pristine (100) surface of TiN, reaction NiCp2 → C10H9Ni* + H* (by C-H scission, with the H going to the surface's N; NiCp2 = bis(cyclopentadienyl)nickel), lateral cell area: 1.16 nm² / optB88-vdW//r2SCAN+rVV10 (remark: r2SCAN+rVV10 missed its lab check on barriers; a higher saddle may lie on the way; a lower path may exist) / energy of the transition state with respect to the separated reactants: -0.56 eV
a-HfO2 with a surface OH coverage of 6.7 per nm², reaction [CH3S]* + HfCl4 → Cl* + [CH3S]HfCl3 at a full inhibitor layer of methanethiol (bound by MeSH + OH* → CH3S* + H2O; 3.3 per nm²), lateral cell area: 1.19 nm² / r2SCAN+rVV10 (remark: not checked against measurements; from a constrained structure, not a true saddle; one patch of a glass that a learned potential made; the constraint may raise the top; the products lie above the transition state) / energy of the transition state with respect to the separated reactants: -0.53 eV
clean (0001) surface of ruthenium, reaction [C4H9Si]H* + Hf(NMe2)4 → [C4H9Si]Hf(NMe2)3* + HNMe2 (Hf(NMe2)4 = tetrakis(dimethylamido)hafnium) at a full inhibitor layer of butylsilane (bound by SiH3(nBu) → SiC4H10* + H2; 6.3 per nm²), lateral cell area: 1.57 nm² / r2SCAN+rVV10 (remark: not checked against measurements; from a constrained structure, not a true saddle; the reference layer relaxed to a lower form) / energy of the transition state with respect to the separated reactants: 10.69 eV / reaction barrier from the adsorbed state: 11.36 eV
clean (110) surface of tungsten, reaction Ru(EtCp)2 → Ru(EtCp)* + EtCp* (Ru(EtCp)2 = bis(ethylcyclopentadienyl)ruthenium) at a full inhibitor layer of butanethiol (bound by BuSH → C4H9S* + ½ H2; 6.1 per nm²), less one molecule per cell,, lateral cell area: 1.48 nm² / optB88-vdW//r2SCAN+rVV10 (remark: not checked against measurements; a structure isn't fully relaxed; from a constrained structure, not a true saddle; the reference layer relaxed to a lower form) / energy of the transition state with respect to the separated reactants: 4.49 eV / reaction barrier from the adsorbed state: 5.29 eV / change in transition-state energy on inhibition, inhibited minus uninhibited, most favourable site on each surface: 7.26 eV
clean (111) surface of copper, reaction HfCp2Me2 → HfC11H13* + CH3* (HfCp2Me2 = bis(cyclopentadienyl)dimethylhafnium) at a full inhibitor layer of 3-hexyne (bound by hexyne → C6H9* + ½ H2; 2.7 per nm²), lateral cell area: 1.48 nm² / r2SCAN+rVV10 (remark: not checked against measurements; a higher saddle may lie on the way; a surface atom is drawn up, over an unknown barrier; an unconfirmed saddle) / energy of the transition state with respect to the separated reactants: 3.42 eV / reaction barrier from the adsorbed state: 4.00 eV / change in transition-state energy on inhibition, inhibited minus uninhibited, most favourable site on each surface: 3.75 eV
a-SiO2 with a surface OH coverage of 4.1 per nm², reaction O-H* + Mn(iPr-amd)2 → O-Mn(iPr-amd)* + HiPr-amd (Mn(iPr-amd)2 = bis(N,N'-diisopropylacetamidinato)manganese) at a full inhibitor layer of (dimethylamino)trimethylsilane (bound by SiMe3(NMe2) + H* → SiC3H9* + C2H7N; 2.8 per nm²), lateral cell area: 1.45 nm² / r2SCAN+rVV10 (remark: not checked against measurements; a higher saddle may lie on the way; one patch of a glass that a learned potential made; the slab has a lower form) / energy of the transition state with respect to the separated reactants: 2.13 eV / reaction barrier from the adsorbed state: 2.98 eV
clean (110) surface of molybdenum, reaction Al(iBu)3 → Al(iBu)2* + iBu* (Al(iBu)3 = triisobutylaluminium) at a full inhibitor layer of aniline (bound by aniline → C6H6N* + ½ H2; 2.6 per nm²), less one molecule per cell,, lateral cell area: 1.54 nm² / rev-vdW-DF2//r2SCAN+rVV10 (remark: not checked against measurements) / energy of the transition state with respect to the separated reactants: -1.14 eV / reaction barrier from the adsorbed state: 0.46 eV / change in transition-state energy on inhibition, inhibited minus uninhibited, most favourable site on each surface: 1.40 eV / energy of the adsorbed products relative to the separated reactants: -1.57 eV
wurtzite CoO(0001) with 5.7 bridging OH per nm² (a model of native cobalt oxide), reaction Ru(EtCp)2 → C14H17Ru* + H* (by C-H scission, and then H2O leaves to the gas; Ru(EtCp)2 = bis(ethylcyclopentadienyl)ruthenium) at a full inhibitor layer of 3-hexyne (bound by hexyne + H* → C6H11*; 2.8 per nm²), lateral cell area: 1.40 nm² / optB88-vdW//r2SCAN+rVV10 (remark: not checked against measurements; from a constrained structure, not a true saddle; the highest top is that of the by-product's leaving; the true top may be higher; this method nearly closes the oxide's gap) / energy of the transition state with respect to the separated reactants: 1.88 eV / reaction barrier from the adsorbed state: 2.75 eV / energy of an earlier top, at which the bonds change (relative to the separated reactants): 1.83 eV